| compound | system | theory | remark | C_Q(⁷¹Ga) [MHz] | EFG asymmetry parameter η |
|---|---|---|---|---|---|
| amorphous InGaZnO4 (cooled at 3 K/ps) | Ga atom (bonded to 4 O; 2.86 Å from the defect) at an O vacancy (charge 0; the missing O was bonded to 1 Ga and 2 Zn; nearest metals Ga at 1.4 Å, Zn at 1.8 Å, Zn at 1.9 Å, Ga at 2.9 Å and Ga at 3.0 Å) | r2SCAN meta-GGA | such values missed their lab check; a learned potential made the glass | -13.1 | 0.51 |